Computed values

We ran HSE06 on cupric molybdate (CuMoO$_{4}$) (space group C2/m, no. 12) and found that its calculated lowest direct bandgap is 2.85 eV.

When Bi$_{2}$SrO$_{6}$ (space group P$\bar{3}$1m, no. 162) is calculated with r2SCAN, the calculated lowest direct bandgap is 2.00 eV.